First-principles data

At the DFT-r2SCAN level, Ir<sub>2</sub>Sn<sub>3</sub> (C2/c) shows a ρλ along the worst axis of 37.7 ×10⁻¹⁶ Ω m².
At the DFT-r2SCAN level, Ti<sub>4</sub>TaIr<sub>5</sub> (P4/mmm) shows an E<sub>f</sub> of -0.88 eV per atom.
At the DFT-r2SCAN level, ZrIrGa (P-62m) shows a Ga quadrupolar coupling magnitude of 13.6 MHz and a highest zero-field quadrupole resonance frequency of the Ga nuclei of 6.82 MHz.
At the DFT-r2SCAN level, TlZrF5 (P21/c) shows a modulus of elasticity in shear of 18.8 GPa, a Young's modulus E of 50.0 GPa, a Poisson's coefficient ν of 0.33, a ρ<sub>calc</sub> of 6.18 g/cm^3, a hydrostatic bulk modulus of 45.8 GPa and an A^U of 9.0. In experiments on it, the density is 6.12 g/cm³ (single crystal).